First-principles data

Calculations on wurtzite InP [P63mc] (-0.8% uniaxial strain along [11-20]) with r²SCAN yield an energy relative to the unstrained cell of 0.481 meV/atom and a uniaxial stress, positive in tension of -0.752 GPa.